Simulation summary

Ru(cyclo[C(CHCH<sub>3</sub>)CHCHCHCHCH])/Ru(10-11); rev-vdW-DF2; net Bader charge on the adsorbate: -0.48 e; work function change on adsorption (one adsorbate per 0.93 nm²): -1.20 eV; highest harmonic wavenumber of the adsorbate: 3073 cm-1